First-principles data

AlN (Fm-3m) was studied in DFT-HSE06, where its electronic permittivity equals 4.76, its refractive index equals 2.18, its birefringence equals 0.000, its reflectance below the gap equals 0.138 and its electronic polarisability equals 2.18 Å³ per formula unit. Experiment gives AlN (P63mc) an electronic permittivity of 4.6. Experiment gives AlN (wurtzite, P63mc) a refractive index of 2.1 (at 555 nm, 300 K).

Cu(IO3)2 (P21) (at 300 K) was studied in DFT-r2SCAN, where its frequency below which heat is carried (50%) equals 39 cm-1 and its frequency below which heat is carried (90%) equals 114 cm-1.

CsCl-type CuPd (T = 300 K) was studied in DFT-r2SCAN, where its median free path (heat carriers) equals 6.2 nm, its median speed (heat carriers) equals 2.8 km/s and its median lifetime (heat carriers) equals 2.0 ps.

Holes in tetragonal Rb2TeBr6 (I4/m) was studied in HSE06 + SOC, where its Seebeck coefficient at 300 K (doping 1e+18 per cm³) equals 679 μV/K, its Seebeck coefficient at 300 K (doping 1e+19 per cm³) equals 481 μV/K, its Seebeck coefficient at 300 K (doping 1e+20 per cm³) equals 283 μV/K and its Seebeck coefficient at 300 K (doping 1e+21 per cm³) equals 92 μV/K.

Within r²SCAN+rVV10, Ba₄SiAs₄ (P4̄3n, No. 218) (T = 600 K) is found to have a lattice thermal conductivity of 0.82 W/(m K), an isotopically pure lattice thermal conductivity of 0.82 W/(m K), a lattice thermal conductivity in 100 nm grains of 0.65 W/(m K), a lattice thermal diffusivity of 0.66 mm²/s, an isochoric heat capacity of 1.25 MJ/(m³ K) and a heat capacity weighted anharmonic linewidth percent of frequency of 4.5.

Ba3Hf2Se7 (I4/mmm) was studied in r²SCAN+rVV10 and r²SCAN, where its strongest infrared line equals 229 cm-1, its strongest infrared line's intensity equals 2033 km/mol, its total infrared intensity equals 5787 km/mol and its highest polar longitudinal frequency equals 276 cm-1.

Within r²SCAN + SOC, n-type conduction in KVO₂(SeO₄)·3H₂O (P2₁, No. 4) is found to have a Seebeck coefficient at 900 K (doping 1e+18 per cm³) of -798 μV/K, a Seebeck coefficient at 900 K (doping 1e+19 per cm³) of -600 μV/K, a Seebeck coefficient at 900 K (doping 1e+20 per cm³) of -401 μV/K and a Seebeck coefficient at 900 K (doping 1e+21 per cm³) of -197 μV/K.

Within r²SCAN+rVV10, BeMgTe₂ (I4̄2d, No. 122) is found to have a rms displacement along one axis at 0 K (Mg) of 0.061 Å, a rms displacement along one axis at 0 K (Be) of 0.073 Å and a rms displacement along one axis at 0 K (Te) of 0.040 Å.

Within DFT-HSE06, Cu4HfSe4 (I-42m) is found to have an electronic permittivity of 7.06, a refractive index of 2.66, a birefringence of 0.005, a reflectance below the gap of 0.205 and an electronic polarisability of 29.7 Å³ per formula unit.

Ta3S2 (Aem2) was studied in DFT-r2SCAN, where its rms displacement along one axis at 0 K (Ta) equals 0.027 Å and its rms displacement along one axis at 0 K (S) equals 0.044 Å.

Y₃Ba₂Si₂O₈F₅ (Pba2, No. 32) (T = 600 K) was studied in DFT-r2SCAN, where its cubic forces at classical thermal displacements percent of harmonic equals 21, its four phonon percent of heat carrying phonons scattering equals 18 and its tunnelling percent of conductivity equals 56.

The Ba 3d5/2 XPS peak of cubic SnBaO₃ was studied in DFT-HSE06, where its binding energy from the valence band top equals 772.87 eV.